Computed values

compound & symmetry & system & functional & remark & highest-frequency Γ mode without LO–TO splitting [cm^-1] \\
\hline
scandium chloride (ScCl$_{3}$) & R$\bar{3}$ & under biaxial strain of +1.5% in the (0001) plane & r2SCAN+rVV10 & without LO-TO splitting & 350 \\
Sc$_{2}$YAlN$_{4}$ & P4/mmm & - & DFT (PBEsol) & without LO-TO splitting & 775 \\
SrCaZr$_{2}$O$_{6}$ & Imm2 & external pressure of 15 GPa & DFT (LDA) & without LO-TO splitting & 872 \\
LaAgZn & P$\bar{6}$m2 & - & vdW-DF & without LO-TO splitting & 171 \\